When Fe4Pt4Pd2MnNi5 [P2/m] is calculated with HSE06 (remark: doubtful: it includes the strain energy of another functional's geometry), the formation energy per atom is -0.41 eV/atom. When Cu4AuSn [C2] is calculated with r2SCAN, the formation energy per atom is 0.01 eV/atom. In the lab, CSi (phase not stated) shows a formation enthalpy of -65.3 kJ/mol (298 K). When CSi [Cm] is calculated with PBEsol, the formation energy per atom is 0.47 eV/atom. When MoP2Ti2 [P4/mbm] is calculated with LDA, the formation energy per atom is -1.09 eV/atom. When Mg2Zn3S4Se [Imm2] is calculated with PBEsol, the formation energy per atom is -1.01 eV/atom. Measurements on SiU3 (I4/mcm) find a formation enthalpy of -22 kcal/mol (298 K). We ran HSE06 on tetragonal SiU3 (remark: doubtful: it includes the strain energy of another functional's geometry) and found that its formation energy per atom is -0.29 eV/atom. When Al6Ir5 [Immm] is calculated with HSE06 (remark: doubtful: it includes the strain energy of another functional's geometry), the formation energy per atom is -1.09 eV/atom. We ran r²SCAN+SOC on ordered MgPbSe1.5Te0.5 [P1] (remark: doubtful: it includes the strain energy of another functional's geometry) and found that its formation energy per atom is -0.86 eV/atom. When NbPtTa4 [Amm2] is calculated with r2SCAN, the formation energy per atom is -0.27 eV/atom. We ran r2SCAN on Sc2InGa2N5 [C2/m] and found that its formation energy per atom is -0.89 eV/atom. We ran PET-OMat-S (machine-learned potential) on Al3CdP2Ti12 [P-6] and found that its formation energy per atom is -0.49 eV/atom. We ran r²SCAN+D3(BJ) on BiSbSe2Te [R3m] and found that its formation energy per atom is -0.27 eV/atom. We ran PBEsol on HfZr3N4 [P4/mmm] and found that its formation energy per atom is -1.92 eV/atom. When Al3Mg4Rh8Si [Pm-3m] is calculated with MS-B86bl (remark: doubtful: it includes the strain energy of another functional's geometry), the formation energy per atom is -0.86 eV/atom. When PdSiTi [P-62m] is calculated with PBEsol, the formation energy per atom is -0.89 eV/atom. When ordered Hg0.25Zn0.75Te [Pmm2] is calculated with PET-OMat-S (machine-learned potential), the formation energy per atom is -0.39 eV/atom.